Simulation summary

Task: estimate the PBEsol+DMFT result for Cr4AlTe8 (F-43m, #216).
Answer: theoretical energy gap 0.00 eV

Task: estimate the r2SCAN meta-GGA result for substitutional Fe on the Te site (site 5 of 5) in In7Te10 (R32, #155) (1 in 20).
Answer: cell spin magnetic moment 2 Bohr magnetons and largest local magnetic moment (spin contribution) 2.983 Bohr magnetons